Calculated properties

compound & system & functional & remark & quadrupole coupling eQVzz/h of ⁷⁵As [MHz] & net spin on the atom (in its Voronoi cell) [electrons] \\
\hline
gallium arsenide & defect pair of a silicon dopant on an arsenic site and a gallium vacancy, charge -1, spin 1/2, about Cs symmetry, nucleus: As with 4 Ga at 2.45 to 2.47 Å, 3.99 Å from the atom with the most spin, mean of 2 alike & r2SCAN on HSE06 geometries & this charge is never the stable one & 15.8 & 0.044 \\